{"formula": "BaPdPb (010) surface", "sg": "Pnma", "xc": "r2SCAN", "surface energy [J/m²]": 0.57}
{"formula": "Hf2Pt5Au (0001) surface", "sg": "P-62m", "xc": "r2SCAN", "surface energy [J/m²]": 1.65}
{"formula": "BaSrPdBi (110) surface", "sg": "F-43m", "xc": "r2SCAN+rVV10", "surface energy [J/m²]": 0.39}
{"formula": "Zr11Te8", "sg": "P2/m", "case": "(10-1) surface", "xc": "r2SCAN+rVV10", "surface energy [J/m²]": 1.05}
{"formula": "Sr2ScIrSb2 (001) surface", "sg": "P-4m2", "xc": "r2SCAN+rVV10", "surface energy [J/m²]": 0.45}
{"formula": "Yb3SiO (111) surface", "sg": "Pnma", "xc": "r2SCAN+rVV10", "surface energy [J/m²]": 1.33}
{"formula": "PdInCl7 (11-1) surface", "sg": "C2/m", "xc": "r2SCAN+rVV10", "surface energy [J/m²]": 0.21}
{"formula": "HgHf2CS2", "sg": "R-3m", "case": "(0001) surface", "xc": "r2SCAN+rVV10", "surface energy [J/m²]": 0.25}
{"formula": "Ca2CeO4 (101) surface", "sg": "Pbam", "xc": "r2SCAN", "surface energy [J/m²]": 1.01}
{"formula": "CsInZr2O6", "sg": "Immm", "case": "(010) surface, another cut", "xc": "r2SCAN+rVV10", "remark": "may be polar", "surface energy [J/m²]": 1.25}
{"formula": "NbPS (011) surface", "sg": "Immm", "xc": "PBE", "surface energy [J/m²]": 0.35}
{"formula": "Cs3W2Co4As6 (001) surface", "sg": "I4/mmm", "xc": "r2SCAN", "surface energy [J/m²]": 0.33}